Simulation summary

Crystal & Space group & Case & Method & Result \\
\hline
monoclinic Li$_{2}$PdF$_{4}$ & C2/m & - & r²SCAN & ρ 3.71 g/cc; energy relative to competing phases 24 meV/atom; E$_{coh}$ 3.93 eV atom⁻¹ \\
rock-salt ZrS & Fm-3m & no spin & r²SCAN & E$_{f}$ -1.57 eV atom⁻¹ \\
monoclinic Hf$_{3}$SiO$_{8}$ & Cm & - & r²SCAN & volume per atom 10.6 Å³/atom \\
triclinic Ta$_{2}$H$_{7}$SiAs$_{3}$O$_{18}$ & P1 & - & r2SCAN, of the electrons alone, at long wavelengths & RI 1.779; Δn 0.057 \\
tetragonal Zr$_{2}$TcIn & P4/mmm & - & r²SCAN & E$_{f}$ -0.46 eV atom⁻¹ \\
triclinic NbSeS$_{3}$ & P-1 & - & r2SCAN+rVV10 & total magnetic moment per atom 0.00 μB per atom \\
hexagonal Li$_{4}$Ti$_{11}$B$_{6}$O$_{12}$ & P-62m & - & r²SCAN & E$_{f}$ -2.37 eV atom⁻¹ \\
orthorhombic SrPdTl$_{2}$ & Cmcm & - & r²SCAN & E$_{f}$ -0.49 eV atom⁻¹ \\